Calculations on H interstitial near the amorphous ZrO2/amorphous Al2O3 interface (on the a-Al2O3 side, 1.4 Å from interface 2, bonds: 1 O at charge +1, 1 Zr at charge -1) with DFT-r2SCAN (remark: one site in one model; a metastable level in HSE06; the H stays a proton, with its electrons on the stack's own atoms; the same calculation in HSE06 missed its lab check) yield a defect level (0/-1) above EV of a-ZrO2 of 2.52 eV.

Calculations on near-interfacial V_O defect containing 2 added H atoms, a-ZrO2 on a-SiO2 (distance from interface 1 into the amorphous ZrO2: 0.3 Å) with DFT-HSE06 (remark: one site in one model; the glass itself may hold the carrier; this method missed its lab check) yield a defect level (0/-2) above EV of a-ZrO2 of 4.44 eV.